Computed values

[LAK] Ni3Sb (#194) (remark: doubtful: it includes the strain energy of another functional's geometry): energy relative to the Pmmn phase = 18.63 meV/atom
[PBE] Ta2O5 (tantalum pentoxide) (#55): energy relative to the Pmmn phase = 56.81 meV/atom